Calculated properties

compound, system, functional, remark, adsorption energy (negative if bound) [eV], change in adsorption energy from the clean surface (positive if weaker) [eV]
TiBr₄ on H-precovered (8.8 nm⁻²) Al-terminated γ-TiAl(110), 1.37 nm² cell, r2SCAN+rVV10//rev-vdW-DF2, the same calculation in rev-vdW-DF2 missed its lab check on clean surfaces; the energy of spin polarization is rev-vdW-DF2's; the slab's lower magnetic state isn't used, -2.58, -0.03
Mo(PF₃)₆ on CO-precovered Mo(110) (8.0 CO/nm²), 1.75 nm² cell, rev-vdW-DF2, this method missed its lab check on clean surfaces, -0.55, -0.11